Task: estimate the r²SCAN result for Y4ScAg5 [P4/mmm, no. 123].
Answer: DOS near EF (about ±0.2 eV) 0.602 states/eV per atom

Q: What does HSE give for the W4Rh5Zn(110) surface [P4/mmm, no. 123] (5.8 Å thick film)?
A: The DOS near EF (about ±0.2 eV) is 0.619 states/eV per atom.

Q: What does r²SCAN give for the AgAl(0001) surface [P63/m, no. 176] (9.4 Å thick film)?
A: The DOS near EF (about ±0.2 eV) is 0.290 states/eV per atom.

Q: What does GGA-PBEsol give for the MnCoCdSi(110) surface [P4mm, no. 99] (7.8 Å thick film)?
A: The DOS near EF (about ±0.2 eV) is 0.676 states/eV per atom, the spin polarisation of the electronic states near the Fermi level is -16.66 % and the maximum local spin moment is 2.988 μ_B.

Q: What does MS-PBEl give for the ZrNbMn2(110) surface [Fm-3m, no. 225] (4.4 Å thick film)?
A: The DOS near EF (about ±0.2 eV) is 0.970 states/eV per atom, the spin polarisation of the electronic states near the Fermi level is -15.23 % and the maximum local spin moment is 2.923 μ_B.

Task: estimate the r²SCAN result for the Au3In3Sn2(110) surface [Pmm2, no. 25] (9.5 Å thick film).
Answer: DOS near EF (about ±0.2 eV) 0.358 states/eV per atom

Task: estimate the GGA-PBEsol result for the Ta2Ge(100) surface [Pnma, no. 62] (10.2 Å thick film).
Answer: DOS near EF (about ±0.2 eV) 0.615 states/eV per atom

Q: What does GGA-PBEsol give for the WMo10(100) surface [C2/m, no. 12] (4.8 Å thick film)?
A: The DOS near EF (about ±0.2 eV) is 1.103 states/eV per atom.

Q: What does GGA-PBEsol give for the D022 MoNi3(100) surface [I4/mmm, no. 139] (7.1 Å thick film)?
A: The DOS near EF (about ±0.2 eV) is 0.891 states/eV per atom.

Task: estimate the PBEsol+SOC result for HfNbMn2 [Fm-3m, no. 225].
Answer: DOS near EF (about ±0.2 eV) 0.823 states/eV per atom, maximum local spin moment 0.290 μ_B and maximum absolute m_orb over all atomic sites 0.009 μ_B

Task: estimate the HSE result for the W5Mo3(10-10) surface [R32, no. 155] (10.2 Å thick film).
Answer: DOS near EF (about ±0.2 eV) 0.605 states/eV per atom

Task: estimate the optB88-vdW result for a (110)-cut slab of HfPtNiIn (~9 Å thick, outermost In replaced by Ga).
Answer: DOS near EF (about ±0.2 eV) 0.692 states/eV per atom

Q: What does vdW-DF-C09 give for an isolated sheet of Hf2TaSe6 [R-3, no. 148] (2 layers thick)?
A: The DOS near EF (about ±0.2 eV) is 0.431 states/eV per atom.

Task: estimate the GGA-PBEsol result for PtCu8 [I4/mmm, no. 139].
Answer: DOS near EF (about ±0.2 eV) 0.298 states/eV per atom

Task: estimate the MGGAC result for the MgInSnBi(110) surface [P4mm, no. 99] (7.3 Å thick film).
Answer: DOS near EF (about ±0.2 eV) 0.531 states/eV per atom

Task: estimate the HSE result for the BaCaAu2(110) surface [Fm-3m, no. 225] (8.0 Å thick film) (remark: doubtful).
Answer: DOS near EF (about ±0.2 eV) 0.568 states/eV per atom